{"formula": "bismuth at the Σ13 (510)[001] symmetric tilt boundary of body-centered cubic Mo", "case": "area per solute atom of 0.76 nm²", "xc": "RPBE", "remark": "the same calculation in r2SCAN missed its lab check", "ΔE_seg for the most stable segregation site, bulk Mo substitutional reference (negative = attractive) [eV]": -1.90}